Computed values

| Compound | Case | Functional | Remark | Result |
|---|---|---|---|---|
| bare Ru(0001) surface | reaction Ta(NMe2)5 → C10H29N5Ta* + H* (by C-H scission; Ta(NMe2)5 = pentakis(dimethylamido)tantalum), 1.01 nm² periodic slab model | r2SCAN+rVV10 | this method missed its lab check on barriers | activation barrier from the adsorbed state 0.25 eV; ETS relative to the separated reactants -2.14 eV |
| Si(001)-(2×1)-H surface | reaction H* + H* → H2(g) (recombinative desorption) with one atom from each of two neighbouring top atoms that aren't dimerised (SiH-H and GeH-H), 2.36 nm² simulation cell | r2SCAN+rVV10 | this method missed its lab check on barriers; a lower path may exist | barrier height 2.39 eV; reverse barrier from the adsorbed products 2.36 eV |
| α-cristobalite SiO2(101) with 4.9 single silanols per nm² | reaction OH* + CF3COOH → O2CCF3* + H2O (surface group's replacement), 1.63 nm² cell | rev-vdW-DF2//r2SCAN+rVV10 | not checked against measurements; a higher saddle may lie on the way; the saddle covers only a later part of the step | activation energy from the adsorbed state 1.12 eV; ETS relative to separated reactants 0.30 eV; reverse barrier from the adsorbed products 0.65 eV |
| hydroxylated tetragonal SrTiO3(001), SrO-ended, with 3.3 OH that bridge two Sr and 3.3 lattice OH per nm² | etch step *Sr + *OH + HF(g) + NH3(g) → *Sr-F + H2O(g) + NH3(g) (HF turning OH into H2O, with NH3 as the proton's relay, with its F going to Sr), in-plane supercell area: 1.21 nm2 | ωB97M-V//r2SCAN+rVV10 | not checked against measurements; a barrierless path may exist; a higher saddle may lie on the way; the saddle covers only a later part of the step; the saddle may be that of another motion; the surface is metastable, as it has a lower form | activation barrier relative to the initial state 0.02 eV; transition state energy with respect to the separated reactants -1.43 eV; overall energy barrier, desorption included (largest energy rise from any state to any later state) 1.27 eV |
| Ta(110) with a terrace Cl coverage of 4.9 nm⁻² | etch step *TaCl3 + *Cl → TaCl4(g) (the Ta is an adatom, and takes Cl from the terrace), in-plane supercell area: 1.23 nm2 | r2SCAN+rVV10 | not checked against measurements; a higher saddle may lie on the way | activation energy barrier 0.47 eV |
| clean Si(001)-(2×1) with its surface layer replaced by Ge | reaction Sb (adatom) + Ge (top layer) → Sb (top layer) + Ge (adatom) (an adatom's exchange into the top layer), 2.36 nm² simulation cell | RPBE//r2SCAN+rVV10 | not checked against measurements | barrier height 0.75 eV; reverse barrier 0.86 eV |
| hydroxylated monoclinic HfO2(-111), with 2.3 terminal OH and 2.3 bridging OH per nm² | etch step *Hf + *OH + HCl(g) → *Hf-Cl + H2O(g) (HCl turning OH into H2O), 1.31 nm² cell | ωB97M-V//r2SCAN+rVV10 | not checked against measurements; a barrierless path may exist; a lower path may exist | activation energy from the adsorbed state 0.16 eV; transition state energy with respect to the separated reactants -0.43 eV |
| β-Si₃N₄(0001) with mixed OH/NH termination (6.0 and 6.0 groups per nm², respectively) | reaction N-H* + RuCp2 → N-Ru(C5H5)* + CpH (RuCp2 = bis(cyclopentadienyl)ruthenium), 1.50 nm² periodic slab model | ωB97M-V//r2SCAN+rVV10 | r2SCAN+rVV10 missed its lab check on barriers; a higher saddle may lie on the way; a lower path may exist; a structure isn't fully relaxed; the slab has a lower form | activation barrier from the adsorbed state 2.86 eV; ETS relative to the separated reactants 2.10 eV |
| GaN(0001) with three OH and one H₂O per four surface Ga atoms | reaction O-H* + SiMe3(NMe2) → O-SiMe3* + HNMe2 (SiMe3(NMe2) = (dimethylamino)trimethylsilane), 1.05 nm² periodic slab model | rev-vdW-DF2//r2SCAN+rVV10 | r2SCAN+rVV10 missed its lab check on barriers; the polar slab has an unscreened field; the saddle may be that of another motion; the slab has a lower form | activation barrier from the adsorbed state 1.36 eV; ETS relative to the separated reactants 0.78 eV |
| amorphous Al₂O₃ with 7.2 OH/nm² | reaction C3H9Si* + H2O → C3H10OSi + H* at a full inhibitor layer of (dimethylamino)trimethylsilane (bound by SiMe3(NMe2) + H* → SiC3H9* + C2H7N; 2.7 per nm²), 1.11 nm² periodic slab model | ωB97M-V//r2SCAN+rVV10 | r2SCAN+rVV10 missed its lab check on layers' densities and losses; a higher saddle may lie on the way; a lower path may exist; one patch of a glass that a learned potential made; the slab has a lower form | activation barrier from the adsorbed state 1.93 eV; ETS relative to the separated reactants 1.04 eV |
| Mo(110) with a terrace Cl coverage of 3.6 nm⁻² | etch step *MoCl + *Cl → MoCl2(g) (the Mo is an adatom, and takes Cl from the terrace), in-plane supercell area: 1.12 nm2 | rev-vdW-DF2//r2SCAN+rVV10 | not checked against measurements; a lower path may exist | activation energy barrier 0.85 eV; reverse barrier from the adsorbed products 0.72 eV |
| clean Si(001)-2×1 at an in-plane strain of −1.5% | reaction Ga (second layer) + Si (top layer) → Ga (top layer) + Si (second layer) (direct exchange between the top two layers; the two bonded atoms swap places directly, with no adatom or vacancy to help), 2.29 nm² simulation cell | HSE06-D3(BJ)//r2SCAN+rVV10 | not checked against measurements; its electronic state is in doubt | forward barrier from an intermediate state 1.22 eV; reverse barrier 1.74 eV |